crystal	space group	case	theory	remark	result	measured
cubic InSe	F$\bar{4}$3m	-	r2SCAN+D3(BJ)	-	formation energy -0.3 eV per atom	InSe (phase not stated): formation enthalpy = -118 kJ/mol (powder, 298.15 K, uncertainty 13 kJ/mol, auxiliary data not documented, oxygen combustion calorimetry)
rhombohedral PbLaZnNbO$_6$	R3	-	LDA	doubtful	CBM effective mass 1.39 m_0	-
Hf4CN	Cmmm	-	PET-OMAD-S (machine-learned potential)	-	formation energy -1.0 eV per atom	-
cubic HfIrAuIn	F$\bar{4}$3m	lattice parameters set to HfIrCuIn values	r2SCAN	-	mean density of states in a window of roughly ±0.2 eV centred on E$_F$ 0.481 states/eV per atom; mean Fermi velocity ⟨v$_F$⟩ 5.817 10⁵ m/s; directionally averaged bare plasma frequency 5.262 eV; (ρλ)_avg over directions 11.44 10⁻¹⁶ Ω m²	-
tetragonal LaYO$_2$H$_2$	P$\bar{4}$m2	2:2 superlattice	r2SCAN	-	calculated electronic band gap 3.6 eV	-
trigonal Rb$_2$InScS$_4$	P$\bar{3}$m1	-	optB86b-vdW	-	formation energy -1.5 eV per atom	-
tetragonal ScAgGa$_2$	P4/mmm	-	PBEsol	-	incompressibility 94 GPa	-
orthorhombic MoCoRh$_5$Pb	Pmmm	-	PET-OMat-S (machine-learned potential)	-	V/N 15 Å³ per atom	-
monoclinic Mg$_2$SnS$_3$O	Cm	-	r2SCAN	without LO-TO splitting	highest-frequency Γ mode without LO–TO splitting 572 cm^-1	-
monoclinic CoPtAl$_2$	P2$_1$	-	PBEsol+SOC	doubtful: it includes the strain energy of another functional's geometry	mixing energy relative to PtAl and CoAl in the P213 structure 22.70 meV per atom	-
hexagonal NaO	P6$_3$/mmc	at 1.5 GPa	LC-ωPBE	-	calculated direct band gap 9.846 eV	-
rhombohedral LiAg$_2$BiCl$_6$	R3	-	HSE06+BSE	-	E$_B$ of the lowest-lying direct exciton 0.883 eV; E$_{opt}$ (first bright exciton) 3.479 eV; n at 589 nm including e–h interaction 2.165	-